Task: estimate the PBE0-D3(BJ)//ωB97X-D3(BJ) result for the gas-phase ion-pair formation e⁻ + SiH2(vinyl) → SiH(vinyl)⁺ + H⁻ + e⁻ (remark: not checked against measurements).
Answer: reaction threshold energy from thermochemistry at 0 K 10.39 eV

Task: estimate the r2SCAN-D4//ωB97X-D3(BJ) result for the electron-induced dipolar dissociation of gaseous WF(OH) into WF⁺ and OH⁻ (remark: not checked against measurements; a ground state's spin is unsure).
Answer: reaction threshold energy from thermochemistry at 0 K 11.43 eV